First-principles data

Hf2TlC in P63/mmc, (10-10) surface, 8.6 Å film by hybrid DFT (HSE06) → theoretical band gap 0.00 eV
Y2NBr3 in C2/m, No. 12 by DFT (PBEsol) → hole mass (harmonic mean over directions) 2.787 m_e
La6Pd3PtGe4 in C2, No. 5 by DFT (PBEsol) → density of states within about 0.4 eV of the Fermi level 0.865 states/eV per atom, energy of mixing from La3Pd2Ge2 and La3Pt2Ge2 in the Immm structure 0.617 meV/atom
Ca2HfIr3 in P63/mmc, No. 194, neutral hafnium-on-iridium antisite defect, calculated in a cell of 36 atoms by hybrid DFT (HSE06) → density of states within about 0.4 eV of the Fermi level 0.459 states/eV per atom
CoTe in P4/nmm, Ga substituting for Co, 1 in 16 by DFT (r2SCAN) → density of states within about 0.4 eV of the Fermi level 0.853 states/eV per atom
Ca4Pt3Ag in R-3m, No. 166 by DFT (r2SCAN) → lattice constant a 4.966 Å, lattice constant c 24.35 Å
Zr2N2Te in P63/mmc, No. 194, bismuth at the tellurium position, substituted fraction x = 1/6 by DFT (r2SCAN) → density of states within about 0.4 eV of the Fermi level 0.141 states/eV per atom
Mg2YAu(010) surface in Cmcm, No. 63, thickness t = 15.2 Å by DFT (PBEsol) → density of states within about 0.2 eV of the Fermi level 0.630 states/eV per atom
Al2Nb2C3 in C2/m, No. 12 by DFT (PBEsol) → bulk modulus 192 GPa
TaCu2Al in P4mm, No. 99 by DFT (PBEsol) → formation energy -0.13 eV/atom
K2NaNbSe4 in I-42m, (100) surface, 15.9 Å film by DFT (PBEsol) (remark: doubtful: the cells may differ in a second way, such as a distortion that only some of them made, so their differences needn't come from the stated change) → surface energy 0.18 J/m2
NaAlP2S6 in Fdd2, neutral S vacancy (site 1 of 3), 40-atom cell by B3PW91 → theoretical widest gap near the Fermi level 4.052 eV, theoretical gap between filled and empty levels 4.052 eV
SrMgHfZrSb4 in P-1, No. 2 by MS-PBEl (remark: doubtful: it includes the strain energy of another functional's geometry) → formation energy -0.55 eV/atom
MgCdZnTe3(010) surface in Imm2, No. 44, thickness t = 8.9 Å by HSEsol+SOC → ionization energy 5.80 eV
Pd3S(100) surface in Cmcm, No. 63, thickness t = 3.7 Å by DFT (r2SCAN) → mean distance to the nearest neighbour 2.249 Å, distance between the film's outermost nuclei 2.704 Å, shortest distance between two atoms 2.241 Å
CoZnO2 in Pc, No. 7 by hybrid DFT (HSE06) → largest spin moment on one atom 2.626 μB
stannite Cu2ZnSiTe4 in I-42m, No. 121, molybdenum at the silicon position, substituted fraction x = 1/5 by DFT (LDA) (remark: doubtful: it includes the strain energy of another functional's geometry) → substitution energy 1.79 eV
chalcopyrite CdSnSb2(110) surface, thickness t = 18.4 Å by DFT (PBEsol) → electron affinity 4.41 eV
Hf3Ru4Al in R-3m, No. 166, zirconium at the hafnium position (14-fold site), substituted fraction x = 1/12 by PET-MAD-S 1.6 (machine-learned potential) → substitution energy 0.19 eV
W2Mo2S5Te3 in Pm, neutral Te vacancy (site 2 of 3), 24-atom cell, from the pure elements by rev-vdW-DF2 (remark: doubtful: it includes the strain energy of another functional's geometry) → formation energy 2.44 eV
Ba2TiRuO6 in P4/mmm, No. 123, neutral ruthenium-on-titanium antisite defect, calculated in a cell of 40 atoms by HSEsol → net spin moment of the cell 10 μB, largest spin moment on one atom 1.267 μB
TiZrTaSe6 in R3, No. 146, 2D slab, 1L by rVV10 → formation energy -0.92 eV/atom
NbVMo3(001) surface in Cmcm, No. 63, thickness t = 8.8 Å by r²SCAN+rVV10 → work function 4.60 eV
zircon-type scandium vanadate in I41/amd, No. 141, tungsten at the scandium position, substituted fraction x = 1/6 by DFT (r2SCAN) → substitution energy 6.42 eV
La2Ni2GeSi in P4mm, neutral Ni-on-Ge antisite, 24-atom cell by DFT (LDA) → density of states within about 0.4 eV of the Fermi level 0.831 states/eV per atom
SnSSe in C2/m, sheet, 2 layers by rVV10 → cleavage energy 0.38 J/m2
LuInI6 in C2, No. 5, 2D slab, 1L by PBEsol+D3 → ionization energy 6.19 eV
GaAl2P3 in P63mc, No. 186, neutral phosphorus vacancy (next to 3 Al and 1 Ga), calculated in a cell of 36 atoms by CAM-B3LYP → theoretical widest gap near the Fermi level 1.695 eV, theoretical gap between filled and empty levels 0.000 eV, net spin moment of the cell 1 μB, largest spin moment on one atom 0.176 μB
K4MgCdSn2 in P-6m2, (11-20) surface, 7.8 Å film by hybrid DFT (HSE06) → theoretical smallest direct gap 0.174 eV
Ti5Ge3 in P63/mcm, Ni substituting for Ge, 1 in 12 by DFT (PBEsol) → substitution energy 1.61 eV
TiNi5 in Cmmm, No. 65 by DFT (r2SCAN) → density of states within about 0.2 eV of the Fermi level 1.012 states/eV per atom
Ca2CoIn8 in P4/mmm, neutral In interstitial, 33-atom cell by DFT (r2SCAN) → largest shift of a host atom 0.209 Å